Relaxed structures from a DFT study of As on Si's site next to interstitial N in Si (Fd-3m)

They can include metastable forms and reference structures, such as a clean host or a free molecule. Learned potentials proposed many of the starting structures, and made any amorphous part.

A periodic cell (AsNSi215), relaxed in HSE06:
217
Lattice="16.3327 0 0 0 0 16.3327 0 -16.3327 0" pbc="T T T"
Si 0.683 -15.649 0.686
Si 6.151 -15.649 0.69
Si 11.563 -15.65 0.693
Si 3.401 -12.923 0.682
Si 8.849 -12.931 0.687
Si 14.289 -12.924 0.693
Si 0.682 -10.2 0.679
Si 6.124 -10.208 0.68
Si 11.57 -10.21 0.687
Si 3.407 -7.492 0.668
Si 8.847 -7.484 0.68
Si 14.289 -7.512 0.69
Si 0.685 -4.776 0.684
Si 6.131 -4.767 0.668
Si 11.563 -4.761 0.682
Si 3.416 -2.046 0.684
Si 8.839 -2.043 0.679
Si 14.289 -2.044 0.686
Si 4.776 -14.285 2.029
Si 15.653 -14.29 2.046
Si 2.039 -11.562 2.04
Si 7.486 -11.568 2.042
Si 15.648 -8.873 2.047
Si 4.763 -8.848 2.04
Si 10.207 -8.847 2.042
Si 2.048 -6.142 2.034
Si 7.487 -6.124 2.04
Si 12.924 -6.137 2.029
Si 4.781 -3.409 2.034
Si 10.201 -3.4 2.04
Si 15.655 -3.411 2.036
Si 2.051 -0.683 2.036
Si 7.513 -0.676 2.047
Si 12.929 -0.681 2.046
Si 10.209 -14.289 2.056
Si 12.928 -11.57 2.056
Si 3.423 -15.652 3.381
Si 8.863 -15.653 3.424
Si 14.297 -15.658 3.406
Si 0.681 -12.924 3.401
Si 6.129 -12.93 3.405
Si 11.573 -12.933 3.417
Si 3.406 -10.21 3.404
Si 8.849 -10.21 3.403
Si 14.293 -10.223 3.424
Si 0.688 -7.52 3.38
Si 6.128 -7.489 3.399
Si 11.569 -7.489 3.405
Si 3.42 -4.78 3.382
Si 8.849 -4.766 3.404
Si 14.291 -4.783 3.381
Si 0.689 -2.05 3.391
Si 6.16 -2.048 3.38
Si 11.563 -2.041 3.401
Si 2.063 -14.285 4.732
Si 15.65 -6.174 4.714
Si 2.061 -3.421 4.73
Si 12.925 -3.423 4.732
Si 4.813 -0.678 4.714
Si 7.49 -14.289 4.77
Si 12.939 -14.299 4.773
Si 4.766 -11.57 4.765
Si 10.209 -11.569 4.769
Si 15.649 -11.589 4.79
Si 2.043 -8.858 4.768
Si 12.928 -8.851 4.77
Si 7.488 -8.849 4.762
Si 4.77 -6.131 4.763
Si 10.209 -6.127 4.765
Si 7.497 -3.404 4.768
Si 10.228 -0.677 4.79
Si 15.663 -0.691 4.756
Si 0.706 -4.844 6.037
Si 3.484 -2.067 6.037
Si 0.725 -15.655 6.082
Si 6.128 -15.653 6.124
Si 3.404 -12.934 6.122
Si 8.851 -12.928 6.131
Si 0.682 -10.218 6.134
Si 6.128 -10.209 6.123
Si 11.568 -10.212 6.131
Si 3.411 -7.496 6.125
Si 8.849 -7.488 6.123
Si 14.293 -7.489 6.124
Si 6.135 -4.771 6.125
Si 11.573 -4.765 6.122
Si 14.294 -2.086 6.082
Si 8.857 -2.043 6.134
Si 11.602 -15.654 6.158
Si 14.293 -12.963 6.158
Si 15.671 -3.515 7.356
Si 2.154 -0.699 7.356
Si 4.759 -14.296 7.488
Si 10.214 -14.285 7.499
Si 15.7 -14.323 7.483
Si 2.045 -11.579 7.494
Si 7.484 -11.567 7.488
Si 12.924 -11.574 7.499
Si 4.767 -8.852 7.487
Si 10.207 -8.844 7.488
Si 15.652 -8.85 7.486
Si 2.046 -6.134 7.475
Si 7.491 -6.128 7.487
Si 12.935 -6.12 7.488
Si 4.773 -3.407 7.475
Si 10.218 -3.406 7.494
Si 7.489 -0.68 7.486
Si 12.962 -0.727 7.483
Si 0.718 -2.079 8.545
Si 14.652 -16.013 8.732
Si 3.397 -15.674 8.835
Si 8.846 -15.647 8.848
Si 6.121 -12.93 8.845
Si 3.404 -10.211 8.849
Si 8.81 -10.17 8.846
Si 14.287 -10.207 8.848
Si 0.681 -7.486 8.844
Si 6.099 -7.459 8.845
Si 11.569 -7.481 8.845
Si 8.851 -4.764 8.849
Si 14.314 -4.758 8.835
Si 3.359 -4.719 8.837
Si 6.125 -2.041 8.844
Si 0.684 -12.945 8.855
Si 11.487 -12.848 8.87
Si 11.585 -2.045 8.855
N 15.899 -0.927 9.06
As 12.936 -14.297 10.081
Si 2.033 -14.317 10.214
Si 7.481 -14.288 10.209
Si 4.76 -11.573 10.212
Si 15.642 -11.581 10.2
Si 10.149 -11.509 10.229
Si 2.036 -8.851 10.205
Si 7.456 -8.816 10.21
Si 12.927 -8.842 10.209
Si 4.73 -6.091 10.195
Si 10.212 -6.121 10.212
Si 15.653 -6.123 10.206
Si 7.49 -3.397 10.205
Si 12.956 -3.394 10.214
Si 1.963 -3.323 10.166
Si 4.763 -0.681 10.206
Si 10.22 -0.67 10.2
Si 15.45 -0.478 10.672
Si 6.123 -15.651 11.568
Si 11.567 -15.623 11.563
Si 3.399 -12.944 11.566
Si 8.828 -12.917 11.575
Si 14.262 -12.927 11.563
Si 0.672 -10.216 11.566
Si 6.116 -10.201 11.569
Si 11.556 -10.189 11.575
Si 3.392 -7.475 11.561
Si 8.84 -7.476 11.569
Si 14.291 -7.483 11.568
Si 6.114 -4.752 11.561
Si 11.584 -4.759 11.566
Si 0.666 -4.737 11.554
Si 3.376 -2.027 11.554
Si 8.855 -2.033 11.566
Si 0.74 -15.58 11.734
Si 14.219 -2.101 11.734
Si 4.766 -14.292 12.936
Si 10.204 -14.273 12.927
Si 2.037 -11.573 12.926
Si 7.474 -11.558 12.938
Si 12.913 -11.565 12.927
Si 4.755 -8.837 12.924
Si 10.197 -8.834 12.938
Si 15.649 -8.848 12.926
Si 2.031 -6.106 12.914
Si 7.476 -6.116 12.924
Si 12.932 -6.126 12.936
Si 4.746 -3.392 12.914
Si 10.213 -3.398 12.926
Si 7.487 -0.677 12.926
Si 15.629 -14.242 12.988
Si 15.655 -3.442 12.995
Si 2.082 -0.683 12.995
Si 12.881 -0.657 12.988
Si 3.433 -15.647 14.331
Si 8.847 -15.647 14.286
Si 14.282 -15.643 14.32
Si 0.67 -12.892 14.322
Si 6.12 -12.924 14.296
Si 11.564 -12.925 14.299
Si 3.399 -10.206 14.281
Si 8.843 -10.204 14.296
Si 14.287 -10.208 14.286
Si 0.677 -7.479 14.28
Si 6.123 -7.484 14.285
Si 11.564 -7.481 14.296
Si 3.4 -4.761 14.283
Si 8.845 -4.759 14.281
Si 14.286 -4.794 14.331
Si 0.685 -2.046 14.318
Si 6.118 -2.038 14.28
Si 11.531 -2.031 14.323
Si 7.491 -14.284 15.649
Si 12.924 -8.852 15.649
Si 2.038 -8.843 15.639
Si 4.763 -6.124 15.643
Si 7.483 -3.399 15.639
Si 2.037 -14.284 15.657
Si 12.92 -14.281 15.67
Si 4.757 -11.562 15.651
Si 10.204 -11.565 15.659
Si 15.643 -11.548 15.672
Si 7.482 -8.842 15.653
Si 15.652 -6.15 15.675
Si 10.202 -6.118 15.651
Si 2.049 -3.41 15.664
Si 12.923 -3.398 15.657
Si 4.79 -0.68 15.675
Si 10.187 -0.671 15.672
Si 15.651 -0.679 15.666

A periodic cell (AsNSi215, charge +2), relaxed in HSE06:
217
Lattice="16.3327 0 0 0 0 16.3327 0 -16.3327 0" pbc="T T T"
Si 11.558 -15.652 0.684
Si 0.692 -15.645 0.694
Si 6.156 -15.645 0.685
Si 3.424 -12.909 0.69
Si 8.849 -12.928 0.673
Si 14.292 -12.919 0.686
Si 0.689 -10.185 0.678
Si 6.128 -10.205 0.681
Si 11.568 -10.212 0.674
Si 3.405 -7.485 0.675
Si 8.844 -7.49 0.68
Si 14.285 -7.515 0.685
Si 0.684 -4.781 0.691
Si 6.123 -4.766 0.675
Si 11.549 -4.785 0.69
Si 14.285 -2.053 0.692
Si 3.417 -2.044 0.692
Si 8.823 -2.049 0.679
Si 4.791 -14.28 2.032
Si 10.201 -14.289 2.04
Si 15.659 -14.278 2.036
Si 7.491 -11.568 2.038
Si 12.93 -11.562 2.043
Si 2.055 -11.541 2.033
Si 10.207 -8.852 2.037
Si 4.766 -8.843 2.039
Si 15.654 -8.85 2.046
Si 12.918 -6.15 2.035
Si 2.047 -6.135 2.047
Si 7.481 -6.128 2.038
Si 4.773 -3.408 2.047
Si 10.179 -3.419 2.031
Si 15.652 -3.415 2.038
Si 2.054 -0.678 2.042
Si 7.489 -0.683 2.049
Si 12.921 -0.683 2.033
Si 3.429 -15.644 3.377
Si 8.84 -15.645 3.4
Si 14.289 -15.649 3.376
Si 0.691 -12.904 3.377
Si 6.137 -12.922 3.409
Si 11.558 -12.923 3.393
Si 3.409 -10.193 3.411
Si 8.847 -10.209 3.401
Si 14.29 -10.2 3.4
Si 0.683 -7.495 3.403
Si 6.123 -7.485 3.403
Si 11.563 -7.5 3.409
Si 3.409 -4.771 3.399
Si 8.831 -4.771 3.41
Si 14.289 -4.789 3.379
Si 0.686 -2.052 3.386
Si 6.131 -2.043 3.403
Si 11.546 -2.05 3.368
Si 2.078 -14.257 4.705
Si 12.943 -14.28 4.735
Si 15.667 -11.547 4.742
Si 15.642 -6.143 4.749
Si 2.046 -3.404 4.748
Si 12.885 -3.44 4.704
Si 4.779 -0.67 4.747
Si 10.182 -0.707 4.737
Si 15.662 -0.664 4.726
Si 7.491 -14.288 4.773
Si 4.774 -11.558 4.765
Si 10.209 -11.567 4.765
Si 12.928 -8.854 4.773
Si 2.045 -8.839 4.778
Si 7.485 -8.847 4.76
Si 4.763 -6.125 4.769
Si 10.195 -6.138 4.761
Si 7.473 -3.409 4.774
Si 0.723 -15.62 6.038
Si 11.51 -15.614 6.046
Si 14.297 -2.104 6.007
Si 6.126 -15.649 6.127
Si 3.412 -12.922 6.117
Si 8.857 -12.928 6.13
Si 14.287 -12.894 6.081
Si 0.684 -10.206 6.131
Si 6.131 -10.201 6.129
Si 11.567 -10.216 6.134
Si 3.402 -7.471 6.139
Si 8.838 -7.493 6.13
Si 14.291 -7.493 6.128
Si 0.683 -4.783 6.084
Si 6.108 -4.764 6.14
Si 11.563 -4.783 6.117
Si 3.423 -2.043 6.087
Si 8.834 -2.044 6.13
Si 15.702 -14.239 7.369
Si 15.614 -3.45 7.418
As 12.89 -0.718 7.395
Si 2.09 -0.629 7.4
Si 4.767 -14.281 7.483
Si 10.217 -14.295 7.503
Si 2.049 -11.572 7.484
Si 7.493 -11.567 7.489
Si 12.942 -11.577 7.488
Si 10.205 -8.852 7.488
Si 4.763 -8.841 7.489
Si 15.654 -8.848 7.49
Si 2.026 -6.104 7.494
Si 7.478 -6.125 7.488
Si 12.923 -6.134 7.484
Si 4.743 -3.388 7.492
Si 10.199 -3.421 7.468
Si 7.479 -0.681 7.49
Si 14.478 -15.764 8.633
Si 0.508 -1.853 8.598
Si 3.411 -15.65 8.842
Si 8.843 -15.655 8.848
Si 0.677 -12.935 8.843
Si 6.129 -12.926 8.847
Si 3.405 -10.207 8.848
Si 14.296 -10.212 8.849
Si 0.678 -7.481 8.849
Si 11.566 -7.494 8.849
Si 14.292 -4.778 8.842
Si 11.661 -13.012 8.853
Si 8.867 -10.227 8.852
Si 6.096 -7.458 8.854
Si 8.842 -4.769 8.853
Si 3.296 -4.656 8.857
Si 11.535 -2.077 8.874
Si 6.116 -2.039 8.851
N 15.616 -0.664 9.163
Si 13.081 -14.449 10.187
Si 2.048 -14.293 10.199
Si 7.489 -14.287 10.208
Si 4.767 -11.567 10.208
Si 10.256 -11.616 10.199
Si 15.66 -11.573 10.206
Si 12.931 -8.853 10.206
Si 2.043 -8.843 10.206
Si 7.482 -8.844 10.202
Si 4.703 -6.065 10.199
Si 10.206 -6.131 10.208
Si 15.649 -6.125 10.213
Si 7.478 -3.404 10.205
Si 12.948 -3.414 10.208
Si 1.858 -3.216 10.207
Si 4.761 -0.673 10.211
Si 10.205 -0.672 10.215
Si 15.706 -0.741 10.859
Si 11.608 -15.684 11.568
Si 6.128 -15.649 11.568
Si 14.329 -12.969 11.558
Si 3.406 -12.929 11.572
Si 8.863 -12.937 11.564
Si 0.686 -10.208 11.566
Si 6.129 -10.205 11.567
Si 11.579 -10.225 11.563
Si 3.395 -7.472 11.563
Si 8.843 -7.492 11.568
Si 14.288 -7.491 11.568
Si 6.11 -4.758 11.564
Si 11.563 -4.768 11.572
Si 0.649 -4.732 11.569
Si 8.845 -2.052 11.567
Si 3.373 -2.008 11.569
Si 0.82 -15.555 11.778
Si 14.189 -2.175 11.792
Si 4.774 -14.287 12.933
Si 10.233 -14.299 12.914
Si 2.047 -11.563 12.93
Si 7.498 -11.568 12.921
Si 12.942 -11.598 12.91
Si 10.208 -8.861 12.92
Si 4.766 -8.836 12.92
Si 15.654 -8.85 12.924
Si 2.035 -6.103 12.915
Si 7.475 -6.128 12.921
Si 12.929 -6.134 12.932
Si 4.742 -3.396 12.915
Si 10.201 -3.408 12.933
Si 7.488 -0.68 12.923
Si 15.648 -14.25 13.027
Si 12.882 -0.674 13.037
Si 15.666 -3.478 13.056
Si 2.117 -0.693 13.056
Si 8.86 -15.656 14.276
Si 14.293 -15.652 14.345
Si 0.706 -12.894 14.339
Si 6.136 -12.922 14.284
Si 11.576 -12.935 14.285
Si 3.411 -10.199 14.284
Si 8.849 -10.209 14.289
Si 14.296 -10.222 14.274
Si 0.679 -7.478 14.276
Si 6.124 -7.486 14.289
Si 11.562 -7.498 14.284
Si 3.401 -4.762 14.287
Si 8.837 -4.773 14.285
Si 11.529 -2.068 14.344
Si 0.689 -2.049 14.35
Si 6.117 -2.04 14.276
Si 3.458 -15.627 14.359
Si 14.267 -4.818 14.358
Si 7.501 -14.289 15.636
Si 4.774 -11.56 15.644
Si 10.211 -11.572 15.644
Si 12.929 -8.863 15.636
Si 2.046 -8.835 15.637
Si 7.486 -8.848 15.649
Si 4.763 -6.125 15.647
Si 10.199 -6.136 15.644
Si 7.473 -3.407 15.637
Si 2.06 -14.276 15.683
Si 12.921 -14.28 15.673
Si 15.653 -11.547 15.67
Si 15.657 -6.16 15.681
Si 2.058 -3.419 15.68
Si 12.915 -3.421 15.683
Si 4.799 -0.685 15.683
Si 10.183 -0.68 15.673
Si 15.656 -0.683 15.689

A periodic cell (AsNSi215), relaxed in HSE06:
217
Lattice="16.3327 0 0 0 0 16.3327 0 -16.3327 0" pbc="T T T"
Si 0.684 -15.656 0.684
Si 6.116 -15.652 0.674
Si 11.57 -15.65 0.676
Si 3.4 -12.937 0.677
Si 8.84 -12.924 0.665
Si 14.294 -12.927 0.68
Si 0.683 -10.216 0.689
Si 6.125 -10.21 0.678
Si 11.566 -10.199 0.667
Si 3.407 -7.49 0.688
Si 8.851 -7.484 0.678
Si 14.293 -7.494 0.695
Si 0.688 -4.771 0.697
Si 6.132 -4.765 0.687
Si 11.576 -4.764 0.68
Si 3.411 -2.046 0.698
Si 8.854 -2.042 0.685
Si 14.298 -2.045 0.683
Si 4.756 -14.296 2.042
Si 10.197 -14.286 2.021
Si 15.656 -14.287 2.04
Si 2.044 -11.58 2.046
Si 7.484 -11.569 2.039
Si 12.93 -11.553 2.025
Si 4.767 -8.851 2.045
Si 10.211 -8.842 2.039
Si 15.66 -8.839 2.041
Si 7.492 -6.127 2.045
Si 12.936 -6.117 2.049
Si 10.215 -3.408 2.042
Si 7.462 -0.687 2.02
Si 12.931 -0.679 2.035
Si 2.049 -6.129 2.055
Si 4.769 -3.408 2.054
Si 15.657 -3.401 2.051
Si 2.041 -0.682 2.053
Si 3.399 -15.653 3.414
Si 8.799 -15.638 3.354
Si 14.286 -15.645 3.394
Si 0.683 -12.937 3.411
Si 6.113 -12.926 3.396
Si 11.549 -12.907 3.371
Si 3.401 -10.211 3.403
Si 8.842 -10.2 3.396
Si 14.286 -10.181 3.38
Si 0.682 -7.483 3.413
Si 6.125 -7.484 3.404
Si 11.57 -7.477 3.402
Si 3.402 -4.762 3.416
Si 8.852 -4.763 3.404
Si 14.297 -4.755 3.416
Si 0.677 -2.04 3.42
Si 6.124 -2.042 3.41
Si 11.574 -2.041 3.397
Si 12.919 -14.258 4.72
Si 15.653 -11.527 4.718
Si 10.129 -0.694 4.681
Si 2.033 -14.307 4.787
Si 7.469 -14.288 4.754
Si 4.757 -11.571 4.765
Si 10.202 -11.556 4.756
Si 2.044 -8.85 4.767
Si 7.485 -8.842 4.765
Si 12.933 -8.833 4.761
Si 4.765 -6.126 4.769
Si 10.214 -6.118 4.766
Si 15.66 -6.115 4.778
Si 2.04 -3.399 4.781
Si 7.487 -3.408 4.764
Si 12.937 -3.386 4.783
Si 4.759 -0.686 4.773
Si 15.65 -0.654 4.773
Si 11.411 -15.578 5.965
Si 14.265 -12.847 6.05
Si 6.119 -15.651 6.125
Si 3.399 -12.934 6.131
Si 8.821 -12.909 6.106
Si 0.68 -10.209 6.125
Si 6.116 -10.202 6.121
Si 11.56 -10.186 6.115
Si 3.399 -7.485 6.126
Si 8.849 -7.478 6.123
Si 14.296 -7.479 6.129
Si 6.127 -4.764 6.127
Si 11.58 -4.761 6.131
Si 0.666 -4.74 6.149
Si 3.394 -2.035 6.145
Si 8.839 -2.039 6.123
Si 14.314 -2.024 6.144
Si 0.663 -15.653 6.166
As 12.766 -0.592 7.336
Si 15.614 -14.181 7.388
Si 4.762 -14.293 7.493
Si 10.17 -14.262 7.475
Si 2.037 -11.576 7.491
Si 7.474 -11.557 7.485
Si 12.919 -11.541 7.471
Si 4.763 -8.844 7.488
Si 10.207 -8.833 7.486
Si 15.657 -8.844 7.487
Si 2.044 -6.123 7.491
Si 7.494 -6.12 7.488
Si 12.943 -6.116 7.497
Si 4.769 -3.409 7.491
Si 10.218 -3.394 7.481
Si 2.032 -0.698 7.533
Si 7.479 -0.68 7.485
Si 15.679 -3.363 7.559
Si 14.136 -15.478 8.636
Si 8.838 -15.647 8.84
Si 0.662 -12.934 8.844
Si 6.124 -12.929 8.847
Si 11.537 -12.889 8.824
Si 3.404 -10.212 8.847
Si 8.846 -10.201 8.84
Si 14.292 -10.203 8.844
Si 6.158 -7.512 8.846
Si 11.576 -7.48 8.849
Si 3.484 -4.845 8.85
Si 3.407 -15.658 8.858
Si 0.689 -7.488 8.852
Si 8.858 -4.759 8.85
Si 14.311 -4.76 8.862
Si 0.851 -2.179 8.938
Si 6.128 -2.047 8.851
Si 11.564 -2.032 8.864
N 14.941 -0.471 9.114
Si 2.027 -14.309 10.209
Si 7.485 -14.289 10.21
Si 12.874 -14.243 10.184
Si 4.763 -11.572 10.21
Si 10.193 -11.553 10.201
Si 15.651 -11.566 10.206
Si 2.049 -8.852 10.212
Si 7.504 -8.857 10.212
Si 12.935 -8.844 10.209
Si 4.819 -6.178 10.22
Si 10.223 -6.116 10.211
Si 15.669 -6.129 10.221
Si 2.177 -3.534 10.248
Si 7.494 -3.404 10.211
Si 12.993 -3.364 10.222
Si 4.769 -0.689 10.217
Si 10.207 -0.658 10.21
Si 15.87 -0.949 10.384
Si 0.726 -15.683 11.617
Si 6.129 -15.656 11.571
Si 11.593 -15.659 11.567
Si 3.393 -12.938 11.559
Si 8.858 -12.937 11.567
Si 14.296 -12.942 11.553
Si 0.683 -10.211 11.571
Si 6.135 -10.218 11.568
Si 11.577 -10.214 11.564
Si 3.422 -7.507 11.578
Si 8.862 -7.486 11.568
Si 14.299 -7.487 11.573
Si 0.715 -4.801 11.596
Si 6.145 -4.776 11.576
Si 11.59 -4.737 11.552
Si 3.438 -2.068 11.591
Si 8.857 -2.043 11.568
Si 14.358 -2.128 11.7
Si 4.758 -14.298 12.926
Si 10.223 -14.302 12.928
Si 15.66 -14.307 12.922
Si 2.043 -11.576 12.93
Si 7.493 -11.579 12.928
Si 12.941 -11.579 12.923
Si 4.778 -8.864 12.938
Si 10.218 -8.852 12.927
Si 15.658 -8.85 12.936
Si 7.504 -6.132 12.936
Si 12.939 -6.117 12.924
Si 10.222 -3.4 12.929
Si 7.494 -0.682 12.932
Si 12.959 -0.692 12.936
Si 2.064 -6.157 12.953
Si 15.691 -3.492 13.019
Si 4.793 -3.418 12.95
Si 2.079 -0.707 12.963
Si 3.422 -15.666 14.306
Si 8.855 -15.654 14.291
Si 14.302 -15.654 14.298
Si 0.677 -12.937 14.286
Si 6.123 -12.936 14.283
Si 11.577 -12.933 14.288
Si 3.408 -10.22 14.294
Si 8.85 -10.209 14.285
Si 14.295 -10.212 14.29
Si 0.692 -7.506 14.309
Si 6.134 -7.491 14.294
Si 11.576 -7.482 14.281
Si 3.416 -4.774 14.303
Si 8.862 -4.765 14.291
Si 14.303 -4.816 14.34
Si 0.703 -2.061 14.318
Si 6.145 -2.048 14.304
Si 11.58 -2.039 14.292
Si 2.042 -14.3 15.647
Si 7.483 -14.295 15.645
Si 10.211 -11.568 15.642
Si 12.936 -8.841 15.646
Si 12.937 -14.292 15.652
Si 4.768 -11.579 15.653
Si 15.658 -11.571 15.652
Si 2.052 -8.863 15.664
Si 7.492 -8.851 15.653
Si 15.666 -6.156 15.686
Si 4.775 -6.133 15.662
Si 10.218 -6.127 15.651
Si 2.06 -3.415 15.675
Si 7.502 -3.409 15.66
Si 12.94 -3.408 15.654
Si 4.773 -0.69 15.661
Si 10.213 -0.685 15.653
Si 15.662 -0.688 15.656

A periodic cell (AsNSi215, charge +1, net moment 1 μB), relaxed in HSE06:
217
Lattice="16.3327 0 0 0 0 16.3327 0 -16.3327 0" pbc="T T T"
Si 11.561 -15.653 0.693
Si 0.689 -15.648 0.691
Si 6.152 -15.65 0.683
Si 3.414 -12.919 0.686
Si 8.85 -12.932 0.681
Si 14.292 -12.922 0.693
Si 0.688 -10.189 0.683
Si 6.128 -10.208 0.68
Si 11.571 -10.211 0.681
Si 3.407 -7.489 0.671
Si 8.847 -7.489 0.68
Si 14.289 -7.513 0.683
Si 0.685 -4.777 0.684
Si 6.128 -4.768 0.671
Si 11.558 -4.775 0.686
Si 3.416 -2.046 0.684
Si 8.828 -2.048 0.682
Si 14.288 -2.05 0.691
Si 4.786 -14.284 2.031
Si 15.656 -14.287 2.043
Si 2.049 -11.554 2.036
Si 7.49 -11.57 2.041
Si 10.209 -8.851 2.041
Si 15.652 -8.859 2.047
Si 4.766 -8.846 2.038
Si 2.048 -6.138 2.038
Si 7.485 -6.127 2.038
Si 12.923 -6.147 2.031
Si 4.777 -3.409 2.038
Si 10.193 -3.41 2.036
Si 15.655 -3.415 2.038
Si 2.054 -0.683 2.038
Si 7.498 -0.681 2.047
Si 12.926 -0.684 2.043
Si 10.206 -14.29 2.051
Si 12.929 -11.567 2.051
Si 3.428 -15.651 3.379
Si 8.852 -15.654 3.412
Si 14.295 -15.656 3.395
Si 0.687 -12.917 3.388
Si 6.136 -12.929 3.407
Si 11.57 -12.93 3.407
Si 3.41 -10.204 3.406
Si 8.85 -10.211 3.402
Si 14.293 -10.213 3.412
Si 0.687 -7.506 3.391
Si 6.128 -7.488 3.4
Si 11.568 -7.497 3.407
Si 3.416 -4.777 3.389
Si 8.843 -4.77 3.406
Si 14.29 -4.789 3.379
Si 0.689 -2.05 3.389
Si 6.145 -2.048 3.391
Si 11.556 -2.048 3.388
Si 2.071 -14.273 4.718
Si 15.649 -6.159 4.731
Si 2.055 -3.416 4.737
Si 12.913 -3.432 4.718
Si 4.798 -0.677 4.731
Si 15.66 -0.688 4.743
Si 7.493 -14.292 4.773
Si 12.936 -14.297 4.756
Si 4.772 -11.567 4.764
Si 10.211 -11.572 4.767
Si 15.66 -11.571 4.765
Si 12.931 -8.854 4.773
Si 2.047 -8.849 4.769
Si 7.489 -8.85 4.761
Si 4.769 -6.13 4.764
Si 10.206 -6.133 4.764
Si 7.489 -3.407 4.769
Si 10.21 -0.689 4.765
Si 6.129 -15.654 6.126
Si 11.576 -15.654 6.116
Si 0.725 -15.644 6.058
Si 3.41 -12.93 6.118
Si 8.856 -12.929 6.133
Si 14.293 -12.937 6.116
Si 0.685 -10.212 6.13
Si 6.131 -10.207 6.125
Si 11.568 -10.217 6.133
Si 3.409 -7.487 6.129
Si 8.846 -7.492 6.125
Si 14.293 -7.489 6.126
Si 0.699 -4.818 6.061
Si 6.126 -4.77 6.129
Si 11.569 -4.771 6.118
Si 3.457 -2.059 6.061
Si 14.283 -2.086 6.058
Si 8.851 -2.046 6.13
Si 15.716 -14.272 7.431
Si 15.644 -3.484 7.375
Si 2.123 -0.672 7.375
Si 12.912 -0.744 7.431
Si 4.763 -14.291 7.486
Si 10.216 -14.306 7.49
Si 2.053 -11.572 7.486
Si 7.488 -11.57 7.488
Si 12.946 -11.577 7.49
Si 4.769 -8.848 7.486
Si 10.209 -8.849 7.488
Si 15.656 -8.848 7.486
Si 2.041 -6.124 7.481
Si 7.487 -6.13 7.486
Si 12.93 -6.124 7.486
Si 4.763 -3.402 7.481
Si 10.211 -3.414 7.486
Si 7.487 -0.685 7.486
Si 14.583 -15.944 8.606
Si 0.629 -1.99 8.574
Si 3.402 -15.667 8.836
Si 8.845 -15.654 8.849
Si 0.695 -12.935 8.85
Si 6.125 -12.93 8.846
Si 11.561 -12.922 8.842
Si 3.408 -10.208 8.848
Si 8.842 -10.203 8.846
Si 14.293 -10.206 8.849
Si 0.682 -7.484 8.845
Si 6.103 -7.464 8.848
Si 11.569 -7.486 8.846
Si 8.847 -4.769 8.848
Si 14.306 -4.763 8.836
Si 3.335 -4.696 8.844
Si 11.574 -2.056 8.85
Si 6.123 -2.043 8.846
N 15.778 -0.806 9.096
As 13.037 -14.398 10.143
Si 2.045 -14.304 10.207
Si 7.484 -14.291 10.207
Si 4.765 -11.57 10.21
Si 10.204 -11.565 10.222
Si 15.657 -11.574 10.197
Si 2.041 -8.848 10.204
Si 7.474 -8.835 10.206
Si 12.93 -8.845 10.207
Si 4.722 -6.083 10.194
Si 10.209 -6.126 10.21
Si 15.652 -6.123 10.206
Si 7.487 -3.402 10.204
Si 12.943 -3.406 10.207
Si 1.92 -3.281 10.169
Si 4.762 -0.68 10.206
Si 10.213 -0.685 10.197
Si 15.486 -0.514 10.763
Si 6.124 -15.653 11.567
Si 11.57 -15.68 11.588
Si 3.405 -12.937 11.57
Si 8.84 -12.929 11.569
Si 14.319 -12.931 11.588
Si 0.682 -10.212 11.569
Si 6.123 -10.203 11.568
Si 11.568 -10.201 11.569
Si 3.395 -7.473 11.562
Si 8.842 -7.484 11.568
Si 14.292 -7.485 11.567
Si 6.112 -4.755 11.562
Si 11.576 -4.766 11.57
Si 0.661 -4.733 11.554
Si 3.372 -2.022 11.554
Si 8.851 -2.043 11.569
Si 0.766 -15.551 11.752
Si 14.19 -2.127 11.752
Si 4.77 -14.292 12.934
Si 10.216 -14.279 12.924
Si 2.045 -11.568 12.93
Si 7.485 -11.563 12.931
Si 12.918 -11.577 12.924
Si 4.761 -8.836 12.922
Si 10.202 -8.846 12.931
Si 15.653 -8.847 12.924
Si 2.033 -6.103 12.911
Si 7.475 -6.122 12.922
Si 12.931 -6.131 12.934
Si 4.742 -3.394 12.911
Si 10.207 -3.406 12.93
Si 7.486 -0.681 12.924
Si 15.651 -14.241 13.028
Si 15.659 -3.448 13.008
Si 2.087 -0.688 13.008
Si 12.88 -0.679 13.027
Si 8.854 -15.657 14.281
Si 3.438 -15.641 14.335
Si 14.287 -15.648 14.337
Si 0.692 -12.882 14.345
Si 6.128 -12.926 14.29
Si 11.57 -12.931 14.299
Si 3.407 -10.202 14.283
Si 8.846 -10.207 14.293
Si 14.296 -10.215 14.281
Si 0.68 -7.477 14.277
Si 6.125 -7.485 14.287
Si 11.565 -7.489 14.29
Si 3.401 -4.761 14.283
Si 8.841 -4.768 14.283
Si 14.28 -4.799 14.335
Si 11.521 -2.053 14.345
Si 0.685 -2.046 14.326
Si 6.116 -2.041 14.277
Si 7.498 -14.287 15.642
Si 4.767 -11.562 15.647
Si 12.926 -8.859 15.642
Si 2.043 -8.838 15.638
Si 4.763 -6.124 15.644
Si 10.201 -6.128 15.647
Si 7.477 -3.404 15.638
Si 2.051 -14.283 15.67
Si 12.922 -14.283 15.677
Si 10.207 -11.568 15.655
Si 15.648 -11.542 15.68
Si 7.485 -8.846 15.651
Si 15.654 -6.15 15.673
Si 2.052 -3.413 15.666
Si 12.922 -3.411 15.67
Si 4.79 -0.683 15.673
Si 10.181 -0.676 15.68
Si 15.655 -0.684 15.679
